{"formula": "cubic InAc4Te3", "sg": "Pm-3m, cubic", "xc": "the Boltzmann equation for a metal (r²SCAN, scaled by Ziman's formula, with PBEsol's spin-orbit correction)", "phonon-limited resistivity at 77 K by Ziman's formula in r2SCAN, with any correction for spin-orbit coupling [μΩ cm]": 5.86}
{"formula": "orthorhombic Sc3GeTe2", "sg": "Immm, orthorhombic", "xc": "r²SCAN+rVV10", "energy of formation [eV per atom]": -1.26}
{"formula": "CsIO3", "sg": "R3m", "xc": "r2SCAN meta-GGA", "density [g/cm³]": 4.96, "energy above competing phases [meV/atom]": -84, "cohesive energy [eV/atom]": 3.11, "expt.": "CsIO3 (cubic, Pm-3m): density 4.85 g/cm³"}
{"formula": "hexagonal BeZr4B7", "sg": "P-6m2, hexagonal", "case": "spin-orbit: if heavy", "xc": "r2SCAN meta-GGA", "resistivity at 300 K of a square wire 8 nm wide in r2SCAN, with any correction for spin-orbit coupling [μΩ cm]": 24.1}
{"formula": "Mn2Ni8Ga4AlSi", "sg": "R-3m", "xc": "r2SCAN meta-GGA", "computed band gap [eV]": 0.00}
{"formula": "orthorhombic Al2Zn10La", "sg": "Fmmm, orthorhombic", "xc": "r2SCAN meta-GGA", "energy of formation [eV per atom]": -0.20}
{"formula": "monoclinic Ta2Dy2Pb3SrO12", "sg": "P2_1, monoclinic", "xc": "r2SCAN meta-GGA", "energy of formation [eV per atom]": -2.83}
{"formula": "(11-1) monoclinic AuSi2P3 surface", "sg": "Cc, monoclinic", "xc": "r2SCAN meta-GGA", "surface energy [J/m²]": 0.69}
{"formula": "(10-11) rhombohedral BiTeF surface", "sg": "R-3m, rhombohedral", "xc": "r2SCAN meta-GGA", "surface energy [J/m²]": 0.24}
{"formula": "tetragonal CuLaGe3", "sg": "I4mm, tetragonal", "xc": "r2SCAN meta-GGA", "bulk modulus [GPa]": 86}
{"formula": "triclinic Ag3YSe3", "sg": "P-1, triclinic", "xc": "r²SCAN+rVV10", "volume [Å³ per atom]": 23.6}
{"formula": "triclinic CuCs3O3", "sg": "P-1, triclinic", "xc": "r²SCAN+U", "bulk modulus [GPa]": 30}
{"formula": "Cs2Ag2Cu2TaVTe8", "sg": "P21", "case": "temperature: 300", "xc": "Boltzmann equation in r²SCAN+rVV10", "mean lattice thermal conductivity in r2SCAN with dispersion forces at 300 K [W/(m K)]": 0.36, "lattice thermal conductivity in its worst direction at 300 K by the Boltzmann equation in r2SCAN [W/(m K)]": 0.25, "ratio of the best direction's lattice thermal conductivity to the worst's at 300 K by the Boltzmann equation in r2SCAN": 2.26, "mean width of the phonons, as a share of their frequency, at 300 K by the Boltzmann equation in r2SCAN [%]": 2.86, "share of the lattice thermal conductivity that is tunnelling between modes at 300 K by the Boltzmann equation in r2SCAN [%]": 24.13}
{"formula": "tetragonal Be3Au4", "sg": "P4/mmm, tetragonal", "xc": "r2SCAN meta-GGA", "energy above competing phases [meV/atom]": 36, "states at Fermi level [per eV per atom]": 0.24}
{"formula": "Dy2CuAg", "sg": "Fm-3m", "xc": "DFT (PBEsol)", "resistivity at 300 K of a square wire 8 nm wide [μΩ cm]": 27.2}
{"formula": "tetragonal Tb2MnO8P", "sg": "I-4m2, tetragonal", "xc": "HSE06 hybrid DFT", "remark": "4f levels left out", "computed band gap [eV]": 3.21}
{"formula": "hexagonal Zr2Sc4Si3B3Se3", "sg": "P-62m, hexagonal", "xc": "r2SCAN meta-GGA", "net moment [μB per atom]": 0.00}
{"formula": "YOF", "sg": "C2/c", "case": "temperature: 300", "xc": "r2SCAN meta-GGA", "lattice thermal conductivity in its best direction at 300 K by the Boltzmann equation in r2SCAN [W/(m K)]": 2.34, "mean lattice thermal conductivity with one isotope of each element at 300 K by the Boltzmann equation in r2SCAN [W/(m K)]": 2.23, "share of the heat-carrying phonons' scattering that is by four-phonon collisions at 300 K by the Boltzmann equation in r2SCAN [%]": 9.7, "free path beyond which half of the heat is carried at 300 K by the Boltzmann equation in r2SCAN [nm]": 28.7, "lattice thermal conductivity along a at 300 K by the Boltzmann equation in r2SCAN [W/(m K)]": 2.18, "lattice thermal conductivity along b at 300 K by the Boltzmann equation in r2SCAN [W/(m K)]": 2.19}
{"formula": "Cs2RbBiTe3", "sg": "Pnma", "case": "(101) surface", "xc": "r²SCAN+rVV10", "surface energy [J/m²]": 0.19}
{"formula": "Ir6Sn5Bi", "sg": "P31m", "xc": "r2SCAN meta-GGA", "volume [Å³ per atom]": 20.0}
{"formula": "(20-23) hexagonal CdAg4Ba surface", "sg": "P6/mmm, hexagonal", "xc": "DFT (PBEsol)", "surface energy [J/m²]": 0.68}
{"formula": "Hg4Cd4PoTe7", "sg": "F-43m", "xc": "r²SCAN with spin-orbit coupling", "inversion energy by r2SCAN (negative if inverted) [eV]": -0.24}
{"formula": "(001) monoclinic BiGa3InNa3KSb15 surface", "sg": "Pm, monoclinic", "xc": "r²SCAN+rVV10", "remark": "may be polar", "surface energy [J/m²]": 0.53}
{"formula": "cubic germanium(II) selenide", "xc": "HSEsol", "density [g/cm³]": 5.88, "energy above competing phases [meV/atom]": 62, "expt.": "GeSe (Pnma): density 5.6 g/cm³"}